{"formula": "Sr5Ge2N6", "sg": "C2/m", "xc": "r2SCAN", "total magnetic moment per atom [μB/atom]": 0.00}
{"formula": "MgAl2P2S", "sg": "P63mc", "xc": "HSE06", "total magnetic moment per atom [μB/atom]": 0.00}